Simulation summary

crystal & symmetry & system & theory & result \\
\hline
Fe3Co2Pt3Ni4 & Pm & neutral Pt vacancy (next to 3 Co, 4 Fe, 1 Ni and 4 Pt), 24-atom cell & HSE06 & DOS near E_F (about ±0.4 eV) 0.230 states/eV per atom; near-E_F spin polarization -21.50 %; highest spin magnetic moment among all atomic sites 3.549 Bohr magnetons \\
Ru₃CoNi₂Al₆ & I4/mmm & neutral Al-on-Ru antisite defect (site 2 of 2), 24-atom cell & LAK & DOS near E_F (about ±0.4 eV) 0.305 states/eV per atom \\
TaW₃S₇Te & P3m1 & - & BEEF-vdW & DOS near E_F (about ±0.4 eV) 0.219 states/eV per atom \\
Ni₃Al₈ & C2/m & Ni-site Au (next to 12 Al), 1 in 9 & r2SCAN & DOS near E_F (about ±0.4 eV) 0.451 states/eV per atom \\